Calculated properties

formula & space group & theory & result \\
\hline
ZnBr3Cl & P21/m & DFT-r2SCAN & optical permittivity ε$_{opt}$ 3.96 \\
phosphorus oxynitride & Pna2$_1$ & DFT-HSE06 & optical permittivity ε$_{opt}$ 2.93; frequency of the lowest Γ-point optical mode 153 cm-1; highest zone-centre phonon wavenumber with the longitudinal-optical (LO) correction 1527 cm-1 \\
CsZnAs & P6$_3$/mmc & DFT-r2SCAN & optical permittivity ε$_{opt}$ 8.40 \\
Mg$_3$Ga$_2$N$_4$ & P-3m1 & DFT-r2SCAN & optical permittivity ε$_{opt}$ 5.64; frequency of the lowest Γ-point optical mode 107 cm-1; highest zone-centre phonon wavenumber with the longitudinal-optical (LO) correction 774 cm-1 \\